| Crystal | System | Method | Remark | Result |
|---|---|---|---|---|
| HfO2(-111) (monoclinic, hydroxylated, terminal OH 2.3/nm², bridging OH 2.3/nm²) | reaction [C6H6N]* + MoCl5 → Cl* + [C6H6N]MoCl4 at a full inhibitor layer of aniline (bound by aniline + OH* → C6H6N* + H2O; 4.6 per nm²), 1.31 nm² cell | r2SCAN+rVV10 | not checked against measurements | reaction energy (from the separated reactants to the adsorbed products) -1.45 eV; reaction energy (from the separated reactants to the separated products) -0.68 eV |
| bare Mo(110) surface | reaction MoCl5 → MoCl4* + Cl* at a full inhibitor layer of (dimethylamino)dimethyl(octyl)silane (bound by SiMe2(nOct)(NMe2) → SiC12H28N* + ½ H2; 2.6 per nm²), 1.54 nm² cell | rev-vdW-DF2//r2SCAN+rVV10 | not checked against measurements; a product has no bond to the surface, and might desorb | reaction energy (from the separated reactants to the adsorbed products) -2.36 eV |
| bare TiN(100) | reaction Hf(MeCp)2Me2 → C14H19Hf* + H* (by C-H scission, with the H going to the surface's N; Hf(MeCp)2Me2 = dimethylbis(methylcyclopentadienyl)hafnium), 1.78 nm² cell | rev-vdW-DF2//r2SCAN+rVV10 | not checked against measurements | reaction energy (from the separated reactants to the adsorbed products) 0.05 eV |
| bare W(110) surface | reaction [C4H9S]* + AlCl3 → Cl* + [C4H9S]AlCl2* at a full inhibitor layer of butanethiol (bound by BuSH → C4H9S* + ½ H2; 6.1 per nm²), less one molecule per cell,, 1.48 nm² cell | optB88-vdW//r2SCAN+rVV10 | not checked against measurements; other bonds change too; the reference layer relaxed to a lower form | reaction energy (from the separated reactants to the adsorbed products) -1.35 eV; reaction energy (from the separated reactants to the separated products) 1.42 eV |
| bare Cu(100) surface | reaction C5H14NSi* → CH2* + C4H12NSi* at a full inhibitor layer of (dimethylamino)trimethylsilane (bound by SiMe3(NMe2) → SiC5H14N* + ½ H2; 2.0 per nm²), 1.01 nm² cell | r2SCAN+rVV10 | this method missed its lab check on layers' densities and losses; the products may lie far above their lowest places | reaction energy (to the adsorbed products) 0.93 eV |
| bare Ru(0001) surface | reaction Cu(hfac)2 → Cu(hfac)* + hfac* (Cu(hfac)2 = bis(hexafluoroacetylacetonato)copper), 1.57 nm² cell | RPBE//r2SCAN+rVV10 | not checked against measurements | reaction energy (from the separated reactants to the adsorbed products) 0.14 eV |
| adsorbate-free amorphous Al2O3 | reaction [C6H6N]* + HfCl4 → Cl* + [C6H6N]HfCl3 at a full inhibitor layer of aniline (bound by aniline → C6H6N* + H*; 2.7 per nm²), 1.11 nm² cell | rev-vdW-DF2//r2SCAN+rVV10 | not checked against measurements; one patch of a glass that a learned potential made | reaction energy (from the separated reactants to the separated products) 0.28 eV |
| methylated amorphous SiO2 (a model of SiOCH), with 2.8 Si-CH3 and 1.4 OH per nm² | reaction Ru(tmm)(CO)3 → Ru(tmm)(CO)2* + CO (Ru(tmm)(CO)3 = tricarbonyl(trimethylenemethane)ruthenium) at a full inhibitor layer of 1,3-diisopropylimidazol-2-ylidene (bound by IiPr + H* → C9H17N2*; 0.7 per nm²), 1.45 nm² cell | rev-vdW-DF2//r2SCAN+rVV10 | not checked against measurements; one patch of a glass that a learned potential made; the slab may have a lower form | reaction energy (from the separated reactants to the adsorbed products) 0.34 eV; reaction energy (from the separated reactants to the separated products) 0.48 eV |
| Ru(0001) surface covered by disordered RuO2 with 3.8 OH/nm² (Ru native-oxide model) | reaction [C4H10O3P]H* + Ru(EtCp)2 → [C4H10O3P]Ru(EtCp)* + EtCpH (Ru(EtCp)2 = bis(ethylcyclopentadienyl)ruthenium) at a full inhibitor layer of butylphosphonic acid (bound by BuPO3H2 + OH* → PC4H10O3* + H2O; 3.8 per nm²), 1.57 nm² cell | r2SCAN+rVV10 | not checked against measurements; a spectator ligand has slipped on or left its metal; one patch of a glass that a learned potential made | reaction energy (from the separated reactants to the adsorbed products) 1.59 eV |
| H/Si(110) (1 H on each first-layer Si) | reaction Si-H* + Si3H8 → Si-SiH2(SiH3)* + SiH4, 1.25 nm² cell | rev-vdW-DF2//r2SCAN+rVV10 | not checked against measurements | reaction energy (from the separated reactants to the adsorbed products) -0.46 eV; reaction energy (from the separated reactants to the separated products) -0.27 eV; desorption energy of the gaseous product 0.19 eV |